r2SCAN gives an O atom (bonded to 2 Ga and 1 Zn; 3.70 Å from the defect) at interstitial H (charge +1; as a hydroxyl; nearest metals Ga at 2.4 Å, Ga at 2.4 Å, Ga at 2.6 Å, Zn at 2.7 Å and Zn at 3.1 Å) in amorphous oxide of Ga and Zn in the atomic ratio 5:1 (remark: not checked against measurements; a learned potential made the glass; without the cell's charged background, about 0.2 eV higher per unit of positive charge; with the core hole its sign may differ) an initial-state chemical shift of the O 1s binding energy from its mean in the defect-free film of -0.15 eV and an O 1s BE shift (initial state only, same atom, defective minus pristine) of -0.19 eV. r2SCAN predicts that an O atom (bonded to 3 Ga; 3.62 Å from the defect) at an O vacancy (charge +2; the missing O was bonded to 3 Ga; nearest metals Ga at 1.4 Å, Ga at 2.0 Å, Ga at 2.3 Å, Ga at 2.7 Å and Ga at 3.3 Å) in amorphous Ga2O3 (remark: not checked against measurements; a learned potential made the glass; without the cell's charged background, about 0.2 eV higher per unit of positive charge; with the core hole its sign may differ) has an initial-state chemical shift of the O 1s binding energy from its mean in the defect-free film of -0.02 eV and an O 1s BE shift (initial state only, same atom, defective minus pristine) of -0.29 eV. r²SCAN + transition-state theory gives a-In-Sn-O (In:Sn = 5:1) containing an H_i defect (155-atom supercell, sample 2) (remark: a learned potential made the glass; the activation energy is too high, to judge by measurements on In-Ga-Zn oxides) a log₁₀(D / cm² s⁻¹) in charge state +1 at 100 °C of -21.3, a log₁₀(D / cm² s⁻¹) in charge state +1 at 200 °C of -17.3, a log₁₀(D / cm² s⁻¹) in charge state +1 at 300 °C of -14.7 and a log₁₀(D / cm² s⁻¹) in charge state +1 at 400 °C of -12.9. r²SCAN+rVV10 predicts that a surface Co atom (bonded to 9 Co, and to S of the adsorbate; 0.1 Å above the adsorbate-free surface's top heavy atom; one of 3 alike) beside reacted SF4 (split into F2S (on Co) and 2 × F (on Co)) on adsorbate-free Co(0001) (coverage 1.19 × 10¹⁴ cm⁻²) (remark: other products may be lower) has a d_min(Co–Co) of 2.37 Å, a longest Co-Co bond distance of 2.58 Å and a Co–S bond length to the adsorbate of 2.07 Å. HSE06-D3(BJ)//r²SCAN+rVV10 predicts that the etch step (*O)SiF3 + HCl(g) + NH3(g) → *OH + NH3(g) + SiClF3(g) (HCl breaking the last Si-O back bond, with NH3 as the proton's relay; once the site has reacted with 2 HF) on (101) surface of α-cristobalite SiO₂ with a single-silanol density of 4.9 nm⁻² (A_cell = 1.63 nm²) (remark: r2SCAN+rVV10 missed its lab check on barriers; a higher saddle may lie on the way; a proton is already shared or passed in the adsorbed state; the saddle covers only a later part of the step) has a reaction barrier measured from the adsorbed initial state of 1.62 eV. LAK on r²SCAN+rVV10 geometries gives 2H-MoTe₂ (P63/mmc) with a substitutional Sb_Te density of 2.6×10²⁰ cm⁻³ (1% of the Te sublattice) (bulk layered host at its undoped r2SCAN+rVV10 lattice constants, regularly spaced neutral dopants, without spin-orbit effects) (remark: not checked against measurements) a rigid-band EV − EF of the undoped host at the same hole density of 0.081 eV and a Fermi-level density of states N(EF) for the same number of holes in rigid host bands of 5.9e+21 per eV per cm³. r²SCAN+rVV10 predicts that the etch step (*C)2(*CH)CH + HCl(g) → (*C)(*CH)CHCl + *CH (HCl breaking the C-C back bond) on diamond(100)-(2×1) with 1 H per dimer carbon (2 per dimer) (A_cell = 1.01 nm²) (remark: charges from the smooth valence density) has a net atomic charge of the reacting Cl in the TS from Bader analysis of -0.50 e and a net atomic charge of the reacting H in the TS from Bader analysis of 0.06 e. r²SCAN+rVV10 predicts that 5-atom Fe cluster on the Mo(110) surface (lowest-energy 2D structure, lying flat) has a min. d(Fe–Fe), intracluster of 2.45 Å, a shortest interatomic distance to Mo in the surface of 2.41 Å, a total Bader charge of the cluster of -0.23 e, a net spin magnetization of the cluster by Hirshfeld partitioning of 15.3 μB and a cluster/support interaction energy with the isolated cluster kept at its adsorbed geometry (positive for attraction) of 14.75 eV. r²SCAN with HSE06 band edges gives a Pt dopant on a Ti site in tetragonal BaTiO₃ (remark: the perfect host is probably unstable at 0 K; a charge may not be stable; such peaks were too low in GaN) a peak emission energy Eem for electron capture at charge +1 (if radiative) of 1.77 eV. HSE06 ΔSCF on r²SCAN+rVV10 geometries predicts that a surface Zr atom (bonded to 6 O, and to N of the adsorbate; 1.9 Å below the adsorbate-free surface's top heavy atom) beside the adsorbed product of the step O-H* + Hf(NEtMe)4 → O-Hf(NEtMe)3* + HNEtMe on hydroxylated m-ZrO₂(1̄11) with 2.3 terminal OH, 2.3 bridging OH and 2.3 H₂O per nm² (coverage 0.75 × 10¹⁴ cm⁻²) (remark: its lab check passed, but had no case like this; its calibration, in a metal, may not carry over; the product may have lower forms; less sure for a transition metal in a compound) has a BE(Zr 3d5/2) relative to E_vac of the surface prior to adsorption (single-line experimental calibration) of 186.28 eV. r²SCAN+rVV10//rev-vdW-DF2 gives C₂H₄* → CH₂CH* + H* on Al/Ru-terminated RuAl(110) (remark: not checked against measurements; the slab's lower magnetic state isn't used) a surface reaction energy ΔE, each adsorbate in its own cell of -0.29 eV. r2SCAN gives interstitial P in Ta (space group Im-3m) (most stable site, P next to 6 Ta, P taken from P2 gas) (remark: not checked against measurements) an E_sol (no ZPE) of -0.84 eV and a ZPE-corrected solution energy of -0.78 eV. G0W0@ωB97X-D3(BJ)//ωB97X-D3(BJ) predicts that gaseous V(NMe2)4 (name: tetrakis(dimethylamido)vanadium) (remark: not checked against measurements) has a binding energy of occupied level 13, counted from the highest, with levels of like energy grouped of 15.3 eV, a binding energy of occupied level 14, counted from the highest, with levels of like energy grouped of 15.3 eV, a binding energy of occupied level 15, counted from the highest, with levels of like energy grouped of 15.9 eV, a binding energy of occupied level 16, counted from the highest, with levels of like energy grouped of 19.5 eV, a binding energy of occupied level 17, counted from the highest, with levels of like energy grouped of 22.5 eV and a binding energy of occupied level 18, counted from the highest, with levels of like energy grouped of 26.8 eV. DD-r²SCAN predicts that a defect pair of a N dopant on a C site and an O dopant on a C site in 4H-SiC (space group P6₃mc, hexagonal) (C h site and C k site, spin polarization 1 μB at q=0, 0 μB at q=-1, metastable atomic arrangement at q=-1) (remark: one charge is never the lowest (negative U); such values missed their lab check) has a Franck–Condon relaxation energy in charge state 0 after a vertical transition from charge state -1 of 1.00 eV, a Huang–Rhys S of the final charge state 0 after a vertical transition at the geometry of charge state -1 of 27, an accepting-mode phonon energy ħΩ for charge state 0, along the 0/-1 configuration coordinate of 35 meV, a Franck–Condon relaxation energy in charge state -1 after a vertical transition from charge state 0 of 0.51 eV, a Huang–Rhys S of the final charge state -1 after a vertical transition at the geometry of charge state 0 of 14 and an accepting-mode phonon energy ħΩ for charge state -1, along the 0/-1 configuration coordinate of 32 meV. ωB97M-V//ωB97X-D3(BJ) predicts that gas-phase protolytic ligand exchange between Al(CH₃)₂Cl and CH₃C(O)OH forming Al(CH₃C(O)O)(CH₃)Cl and CH₄ has an Eckart tunneling correction factor for the highest transition state at 100 °C of 1, an Eckart tunneling correction factor for the highest transition state at 200 °C of 1, an Eckart tunneling correction factor for the highest transition state at 300 °C of 1 and an Eckart tunneling correction factor for the highest transition state at 400 °C of 1. r2SCAN predicts that a Ga atom (bonded to 4 O; 3.57 Å from the defect) at an O vacancy (charge +2; the missing O was bonded to 3 In; nearest metals In at 2.5 Å, In at 2.6 Å, In at 2.9 Å, Ga at 3.1 Å and In at 3.2 Å) in amorphous oxide of In and Ga in the atomic ratio 3:1 (remark: not checked against measurements; a learned potential made the glass; includes a lasting rearrangement of the glass; without the cell's charged background, about 0.2 eV higher per unit of positive charge; with the core hole its sign may differ) has an initial-state chemical shift of the Ga 1s binding energy from its mean in the defect-free film of -0.08 eV and a Ga 1s BE shift (initial state only, same atom, defective minus pristine) of 0.09 eV. r2SCAN predicts that ZnO (space group P63mc) with 1.39% Ti occupancy of the Zn sites (5.9×10²⁰ Ti atoms per cm³) (neutral dopants on a regular lattice, r2SCAN cell of the dopant-free crystal, SOC off) (remark: the same calculation in HSE06 missed its lab check) has an electron optical effective mass of 0.480 m₀ and a plasma energy Ep without background dielectric screening of 1.84 eV. BEEF-vdW on rescaled rev-vdW-DF2 geometries gives tungsten replacing one tantalum atom 0.9 Å below the nitrogen-terminated (101̄1) face of ε-phase TaN (remark: the same calculation in rev-vdW-DF2 missed its lab check on pure metals) a substitution energy E_sub (W on the Ta site, elemental solid reference states) of 1.46 eV and an energy of the impurity at this site relative to the same kind of site 3.3 Å deep (negative means more stable here) of 0.01 eV. B3LYP-D4/C-PCM predicts that the first transition state for NH₃-assisted hydrolysis of the Si–N bond in the silicon nitride cluster model Si(NH₂)(OH)₂-NHSiH₃ in aqueous solution (3 further explicit waters, etchant at 1 mol/L, associative path; at this point: Si-O forms and H transfer) has a d(Si–N) for the bond to the leaving group of 1.722 Å, an imaginary frequency magnitude of 146 1/cm, a length of the partially formed Si-O bond of 2.303 Å and an angle between the forming bond and the leaving-group bond of 85 deg. LC-ωPBE-D3(BJ)/SMD//B3LYP-D4 gives neutral Si–N hydrolysis of Si(NH₂)₃-NH₂ (Si3N4 cluster model) in water (no further explicit waters, etchant at 1 mol/L, associative path) (remark: this method missed its lab check) a Gibbs energy change ΔG for forming the prereaction complex from the separated reactants at 25 °C of 4.2 kJ mol⁻¹, a ΔG_TS1 referenced to the separate reactants (Si–O bond making and H transfer, T = 25 °C) of 99.3 kJ mol⁻¹, a Gibbs free energy of the intermediate (adduct) relative to the separated reactants at 25 °C of 1.6 kJ mol⁻¹, a free energy of the second transition state (Si–N bond breaking) relative to the isolated reactants at 25 °C of 6.4 kJ mol⁻¹ and a G_rel of the product complex (25 °C, reference: infinitely separated reactants) of -37.6 kJ mol⁻¹. RPBE-D3//r²SCAN+rVV10 gives SiMe4 adsorbed on fluorinated bixbyite Y2O3(111), with 3.1 bridging F per nm² (molecular adsorption, coverage 0.52 nm⁻²) (remark: not checked against measurements) an adsorption energy (negative if bound) of -0.66 eV. r²SCAN on HSE06 geometries predicts that a defect pair of a Mg dopant on a Si site and a P dopant on a Si site in beta-Si₃N₄ (charge +1, spin 1, about C1 symmetry, nucleus: N with 2 Si at 1.74 Å and 1 Mg at 1.98 Å, with the most spin) has an e²Qq/h (¹⁴N) of 4.58 MHz and a Voronoi spin population of the atom of 0.688 electrons. r²SCAN-D4//ωB97X-D3(BJ) predicts that the reactant complex of the gas-phase abstraction Al(CH3)2Cl + NH2 → Al(CH2)(CH3)Cl + NH3 (doublet) (remark: not checked against measurements) has a H_rel (298 K, separated reactants as zero) of -140.8 kJ mol⁻¹. HISS predicts that a defect pair of substitutional Al and an O interstitial defect in diamond cubic Si (net spin moment: 1 μB for charge 0, 0 μB for charge -1) (remark: one charge is never the lowest (negative U)) has a total mass-weighted distortion ΔQ (0/-1) of 1.90 amu^½ Å and a ΔR_max between charge states 0 and -1 of 0.26 Å.